When Ti3Mo in Immm is calculated with EAM (force field), the bulk modulus is 133 GPa.

We ran GGA-PBEsol on IrSiTe in P2₁/c, monoclinic and found that its theoretical band gap is 0.98 eV.

We ran SCAN+rVV10 on MgPb2SnS4 in P2/m (+2.4% uniaxial strain along [100]) and found that its volume is 23.7 Å³ per atom.

When CsYLuF₇ in Amm2, orthorhombic is calculated with DFT-LDA (remark: doubtful: it includes the strain energy of another functional's geometry), the formation energy is -4.08 eV per atom.

We ran rVV10 on A15 V3Ge in Pm-3n and found that its density of states within about 0.2 eV of the Fermi level is 1.586 states/eV per atom.

When MgCdHg₂Te₄ in P4̄2m, tetragonal is calculated with DFT-LDA (remark: doubtful: it includes the strain energy of another functional's geometry), the formation energy is -0.36 eV per atom.

When Ca₂MgCrO₆ in I4/m, tetragonal is calculated with PET-MAD-S 1.6 (machine-learned potential) (remark: without LO-TO splitting), the highest zone-center phonon frequency is 780 cm⁻¹.

When Ba3GeO in Imma is calculated with WC, the formation energy is -1.55 eV per atom.

When In₅AlSb₆ in P3m1, trigonal is calculated with GGA-PBEsol (remark: without LO-TO splitting), the highest zone-center phonon frequency is 299 cm⁻¹.

We ran HSE on Sc2S in I4/mmm and found that its volume is 17.5 Å³ per atom.

We ran PBEsol+SOC on CoZrF₆ in R3̄, rhombohedral (under an applied pressure of 3 GPa) and found that its largest spin moment on one atom is 2.671 μB and its largest orbital moment on one atom, in size is 0.363 μB.

We ran rSCAN on NbW in Cmmm, orthorhombic and found that its theoretical band gap is 0.00 eV.

We ran r²SCAN on Tl3TaTe4 in I-43m (remark: without LO-TO splitting) and found that its highest zone-center phonon frequency is 217 cm⁻¹.

We ran MACE-MPA-0 (machine-learned potential) on NiPdAu₂In₈ in I4/mmm, tetragonal and found that its bulk modulus is 61 GPa.

When Nb₆TiPt in Pm3̄, cubic is calculated with LAK, the volume is 18.3 Å³ per atom.

When Mg₃N₂ in P6₃/mmc, hexagonal is calculated with PBEsol+D3(BJ), the formation energy is -0.84 eV per atom. Experiment gives Mg3N2 (Ia-3) a formation enthalpy of -461.1 kJ/mol, or -0.9558 eV/atom (298 K).

We ran HSE on W2AlC in P63/mmc (-2.25% biaxial strain in the (10-10) plane, other dimensions held) and found that its lowest optical phonon at the zone centre (negative if imaginary) is 64.73 cm⁻¹.

When ThNBr in P4/nmm (-1.5% biaxial strain in the (001) plane, other dimensions held) is calculated with r2SCAN+D3(BJ), the energy relative to the unstrained cell is 7.384 meV/atom and the mean in-plane stress, positive in tension is -3.832 GPa.

When LiInS₂ in P4̄m2, tetragonal is calculated with GGA-PBEsol, the hole mass (harmonic mean over directions) is 0.566 m_e, the shear modulus (Hill average) is 16.89 GPa, the Young's modulus (Hill average) is 44.72 GPa, the elastic constant C11 is 85.54 GPa and the elastic constant C12 is 19.17 GPa.

We ran GGA-PBEsol on MgBeCd4Se2Te4 in C2 (+1% uniaxial strain along [010]) and found that its lowest optical phonon at the zone centre (negative if imaginary) is 34.42 cm⁻¹.

When Ca₂S₃O₃ in C2, monoclinic is calculated with r²SCAN, the volume is 17.4 Å³ per atom.

We ran v2-sregTM on InZrPd2 in P4/mmm and found that its density of states within about 0.2 eV of the Fermi level is 0.600 states/eV per atom and its mean Fermi velocity is 3.768 10⁵ m/s.

When PbCl₄ in C2/c, monoclinic is calculated with GW (G0W0@HSE06), the theoretical smallest direct gap is 4.390 eV.

We ran GGA-PBEsol on Hf2GeAs3 in P-4m2 and found that its bulk modulus is 124 GPa.